Computed values

When antifluorite Li2Te is calculated with DFT (r2SCAN), the average energy of the polar longitudinal-optic modes is 41 meV. When monoclinic Sc2O3 is calculated with DFT (r2SCAN), the average energy of the polar longitudinal-optic modes is 78 meV. When BaCaZnP2 [Cmc21] is calculated with r2SCAN+rVV10 and r2SCAN, the average energy of the polar longitudinal-optic modes is 33 meV. We ran DFT (r2SCAN) on BeCdGe2As4 [I-4] and found that its average energy of the polar longitudinal-optic modes is 31 meV. When Cs2PdI2Cl4 [I4/mmm] is calculated with r2SCAN+rVV10 and r2SCAN, the average energy of the polar longitudinal-optic modes is 12 meV. When Dy3CuGeS7 [P63] is calculated with DFT (r2SCAN), the average energy of the polar longitudinal-optic modes is 31 meV. We ran DFT (r2SCAN) on ThOS [P4/nmm] and found that its average energy of the polar longitudinal-optic modes is 51 meV. We ran DFT (r2SCAN) on Sr2Ti7O16 [R-3] and found that its average energy of the polar longitudinal-optic modes is 75 meV. When LaCuMgSe3 [P21/m] is calculated with DFT (r2SCAN), the average energy of the polar longitudinal-optic modes is 27 meV. We ran DFT (r2SCAN) on FeRuTe4 [P2/m] and found that its average energy of the polar longitudinal-optic modes is 31 meV. When Na4MgSi2Se6 [C2] is calculated with DFT (r2SCAN), the average energy of the polar longitudinal-optic modes is 28 meV. When Zn4OS3 [P-43m] is calculated with DFT (r2SCAN), the average energy of the polar longitudinal-optic modes is 48 meV.